{"formula": "C5A3 (Ca5Al6O14)", "xc": "DD-r2SCANH", "excess of the least direct gap over the band gap by DD-r2SCANH [eV]": 0.01}